First-principles data

We ran r2SCAN with HSE06 band edges on O vacancy in Ba2HfTiO6 in P4mm (site 1b at 0.5 0.5 0.96, in the growth that favours it most) (remark: further charges may be stable) and found that its formation energy E_f of the defect with charge +2 for a Fermi level at the top of the valence band is -6.64 eV and its formation energy E_f of the defect with charge +1 for a Fermi level at the top of the valence band is -3.27 eV.
We ran r²SCAN on a neutral vacant Co site in Al4 Co2 Ir1 Ni1 in R3̄m, rhombohedral (Co-rich) and found that its energy of formation is 0.80 eV.
We ran r²SCAN on the (101̄0) surface of Al1 Mn1 S7 Y3 in P6₃, hexagonal (terminated by half a layer of Mn over S) and found that its scalar surface stress ½ Tr f (positive if tensile) is -0.1 N/m.
We ran r²SCAN on the (100) surface of As2 Cu1 Gd1 in P4/nmm, tetragonal (terminated by As2 Cu1 Gd1 over As2 Cu1 Gd1) and found that its γ_surf is 1.18 J/m².
When the (101̄1) surface of As1 O12 Y6 in R3̄, rhombohedral (terminated by O over As) is calculated with r²SCAN, the WF is 6.76 eV.
We ran r2SCAN+rVV10 with HSE06 band edges on a Cd antisite on the Se site in Cd1 Mg2 Se3 in Cc, monoclinic (site 4a at 0.37 0.09 0.12, in the growth that favours it most) and found that its ΔH_f (E_F = E_VBM + E_g/2) is 2.41 eV.
We ran r2SCAN+rVV10 with HSE06 band edges on interstitial H in Cs2RbGe2Br7 in C2/m (in the growth that favours it most) and found that its formation energy E_f of the defect with charge +1 for a Fermi level at the top of the valence band is 1.27 eV, its formation energy E_f of the defect with charge 0 for a Fermi level at the top of the valence band is 1.68 eV and its formation energy E_f of the defect with charge -1 for a Fermi level at the top of the valence band is 2.15 eV.
We ran HSE on a complex of Hf-site Y and a F interstitial in monoclinic hafnia in P2₁/c, monoclinic (remark: the host may rearrange around Y_Hf–F_i(-1); Y_Hf–F_i can rearrange into a lower defect; the host may rearrange around F_i(0); F_i can rearrange into a lower defect) and found that its association energy for (Y_Hf–Fᵢ)[-] formed from Y_Hf[-] + Fᵢ[0] (positive if bound) is 0.58 eV.
We ran r2SCAN with HSE06 band edges on Sb on F's site in SrMgSbF in P4/nmm and found that its zero-phonon energy for electron capture at a centre of charge +1 is 0.98 eV, its structural relaxation energy after a defect of charge +1 captures an electron is 0.55 eV, its average phonon energy ⟨ħω⟩ for electron trapping at a defect of charge +1 is 14 meV, its classical electron capture barrier ΔE_b (initial charge +1) is 0.08 eV, its emission peak energy for radiative electron capture in charge state +1 is 0.42 eV and its emission linewidth at room temperature for electron capture by the +1 charge state is 0.40 eV.
When a complex of O-site N and Zr-site Ta in monoclinic zirconium dioxide in P2₁/c, monoclinic is calculated with r²SCAN (remark: N_O–Ta_Zr(+8) may not be converged), the metastable trap level E_t − E_v (8+/7+) is -0.39 eV.
When the (011) surface of Al2 Mg1 Pd1 Pt2 Zr3 in Amm2, orthorhombic (terminated by Mg over Pt and, on the other side, terminated by ZrAl over Pd) is calculated with r²SCAN, the avg. surface energy γ_s is 1.77 J/m² and the isotropic part of the mean tensile surface stress is 1.9 N/m.
When diffusion of O-site N via O vacancies in MgO (magnesium oxide) (rock-salt, singly positive) is calculated with RPA+ on r2SCAN's orbitals (remark: this method missed its lab check), the energy barrier for migration in three dimensions is 2.46 eV.